First-principles data

- bcc Nb(110) / bcc Mo(110) junction, bottom-to-top order, ≤2.4% strain, close-packed directions aligned: PBEsol (remark: the same calculation in r2SCAN missed its lab check; an idealized interface) work of adhesion (between the lower Nb and the upper Mo) 5.79 J/m²
- Σ27 (115)[1-10] symmetric tilt grain boundary in fcc Ir: r²SCAN (remark: this method missed its lab check) grain boundary energy 1.663 J/m², excess volume per area 0.34 Å
- the reaction SiHF3* → SiF3* + H* on Ru/Si-terminated CsCl-type RuSi(110): RPBE//rev-vdW-DF2 (remark: the path may rise further; it probably has a faster way to split; only an estimate, as no saddle converged; the top lies below the separated reactants or products) energy of the transition state relative to the gas-phase reactant 0.07 eV
- polar orthorhombic (Pca2_1) Hf₀.₅Zr₀.₅O₂, Gd on 12.5% of cation sites, Si on 6.25% of cation sites, compensating O vacancies on 3.12% of O sites, 0 GPa, one Hf₁₃Zr₁₃Gd₄Si₂O₆₂ quasirandom supercell, lowest of the unconstrained ferroelectric switching paths found, 32 formula units: r²SCAN (remark: not checked against measurements; a more distorted form of the stress-free polar phase is lower) switching barrier 82.9 meV per formula unit
- rock salt Al0.75Sc0.25N with In on 2.08% of the cation sites, stress-free, one quasi-random Al35Sc12InN48 cell: LDA (remark: the same calculation in HSE06 missed its lab check) calculated band gap (counting any defect levels) 1.7 eV
- unsupported (110) thin film of I41/amd anatase TiO₂ with a thickness of 18 metal-atom layers, bare surfaces: HSE06 on r2SCAN+rVV10 geometries (remark: not checked against measurements; the k-mesh can miss a band edge) electron affinity (from the bulk band edge, mean of both faces) 4.36 eV
- hydroxylated monoclinic HfO₂(1̄11) surface (2.3 terminal OH/nm², 2.3 bridging OH/nm²), C atom (bonded to 3 H and Si; one of 3 alike) of intact adsorbed SiMe3(OMe), coverage 0.76 × 10¹⁴ cm⁻²: r2SCAN on r2SCAN+rVV10 geometries (remark: at best metastable, as a reacted form is lower) Bader charge of C (ground state) -0.71 e, Bader charge of C (with the core hole, counting its charge) -1.39 e, adsorbate's gain of Bader electrons with the core hole (which overstates the charge transfer) 0.09, range of the initial-state C 1s shifts over the like atoms (highest less lowest) 0.36 eV
- atomic S adsorbed on bare W(110), coverage 0.88 per nm²: r2SCAN+rVV10 deformation energy of the surface 0.17 eV, interaction energy of the deformed adsorbate and surface -6.76 eV, nonlocal dispersion term of the adsorption energy -0.21 eV, zero-point energy change on adsorption 0.04 eV, highest harmonic wavenumber of the adsorbate 359 cm-1
- gas-phase dissociative electron attachment e⁻ + Sn(iPr) → Sn + iPr⁻: B2GP-PLYP-D3(BJ)//ωB97X-D3(BJ) (remark: not checked against measurements; an atom's spin-orbit lowering may be too small) thermochemical threshold energy at 0 K 2.23 eV
- β-Si3N4 [P63/m], Mg on Si's site next to a vacancy of N, in its lowest form at each charge: DD-r2SCAN (remark: not checked against measurements) lowest principal value of the elastic dipole (positive if it expands the crystal) (charge -1, Fermi level at the valence band top) -2.1 eV, middle principal value of the elastic dipole (positive if it expands the crystal) (charge -1, Fermi level at the valence band top) 7.0 eV, highest principal value of the elastic dipole (positive if it expands the crystal) (charge -1, Fermi level at the valence band top) 12.0 eV
- theta-TaN [P-6m2], (0001) top surface, current in that plane and perpendicular to [11-20], single crystal with fully diffuse surfaces: r2SCAN + a Boltzmann size-effect model (remark: not checked against measurements; its bulk resistivity comes from a calculation that missed its lab check) square-wire resistivity at 295 K (5 nm wide) 379 μΩ cm, square-wire resistivity at 295 K (10 nm wide) 212 μΩ cm, square-wire resistivity at 295 K (20 nm wide) 124 μΩ cm
- Al_Hf + V_O complex at the (100)-plane 180° domain wall in Pca2₁ orthorhombic Hf₀.₅Zr₀.₅O₂, with the tetragonal pattern reversed and the polar layers in register, cations ordered in planes that alternate along c, charge +1, defect at (0, 0, 0) and (-0.25, -0.25, -0.25) of the non-polar parent's cell, 3-fold O site, one defect per 51 Å² of wall, wall moving with oxygen crossing the cation plane: HSE06 on r2SCAN+rVV10 geometries (remark: not checked against measurements) barrier for the same area of wall without the defect 0.106 eV
- gas-phase ion-pair formation e⁻ + GeCl2(NEtMe) → GeCl(NEtMe)⁺ + Cl⁻ + e⁻: PBE0-D3(BJ)//ωB97X-D3(BJ) (remark: not checked against measurements) thermochemical threshold energy at 0 K 6.74 eV
- step in which adsorbed Rh(CH₂CHCH₂)₂ and adsorbed H react to give adsorbed Rh(CH₂CHCH₂) and adsorbed CH₃CHCH₂ on Rh(211): r2SCAN+rVV10//rev-vdW-DF2 (remark: this method puts whole depositions too far uphill; the slab's lower magnetic state isn't used) reaction energy (each species adsorbed separately) -0.04 eV
- gas-phase reaction Al(C2H5)2Br → Al(C2H5)2 + Br: RPBE//PBE0-D3(BJ) (remark: not checked against measurements) reaction enthalpy at 298 K 401.5 kJ/mol
- TiN(001)/a-ZrO₂/TiN(001) MIM structure with 5.2 added oxygen atoms per nm², Zr atom (bonded to 7 O at 2.05 to 2.29 Å; 3.6 Å into the amorphous ZrO2 from the electrode's outer plane) in a stack: r2SCAN ΔSCF (remark: atoms' shifts narrowly missed their lab check; one small model of the interface; the oxide's binding energies are probably too high) difference of the Zr 3d binding energy from that of gaseous ZrF4 (the solid's counted from the Fermi level, and the gas's from the vacuum level) -9.35 eV